Simulation summary

optB88-vdW predicts that MoPO5 [C2/c] (at 4 GPa) has a total magnetic moment per atom of 0.13 μB per atom.